| Formula | Case | Functional | Remark | Out-of-plane polar cation-anion offset in cation plane 1 [Å] | Out-of-plane polar cation-anion offset in cation plane 2 [Å] | Out-of-plane polar cation-anion offset in cation plane 3 [Å] | Out-of-plane polar cation-anion offset in cation plane 4 [Å] | Out-of-plane polar cation-anion offset in cation plane 5 [Å] | Out-of-plane polar cation-anion offset in cation plane 6 [Å] |
|---|---|---|---|---|---|---|---|---|---|
| w-Al0.67Sc0.33N(0001) capacitor (Pt(111) electrodes, shorted, V = 0) | 8 cation planes thick, ordered alloy with zigzag chains of the rarer cation, fcc Pt strained to fit the film, abrupt single-domain model, with W in place of the metal of the electrode's first plane at its top interface, polarized away from the top interface, planes counted from the interface that the polarization points away from | r²SCAN+rVV10 | not checked against measurements | 0.60 | 0.54 | 0.55 | 0.55 | 0.55 | 0.54 |
| shorted MIM structure with rhodium-terminated RhAl(001) plates and a (001)-oriented P4mm PbZr0.5Ti0.5O3 insulator | 17 cation planes thick, ending in PbO, ordered alloy, CsCl-type RhAl strained to fit the film, abrupt single-domain model, planes counted from the interface that the polarization points away from | r²SCAN+rVV10 | not checked against measurements; the electrode is strained by up to 5.2% | 0.54 | 0.31 | 0.47 | 0.35 | 0.47 | 0.35 |
| a shorted capacitor of polar (Pca21) HfO2 (111) between Ru(0001) electrodes | 6 cation planes thick, hcp Ru strained to fit the film, abrupt single-domain model, polarization counted from cubic fluorite, with 1/2 O added and 1/2 H added for each outermost cation at its top interface, polarized away from the top interface, planes counted from the interface that the polarization points away from | r²SCAN+rVV10 | not checked against measurements | 0.16 | 0.15 | 0.16 | 0.16 | 0.16 | 0.21 |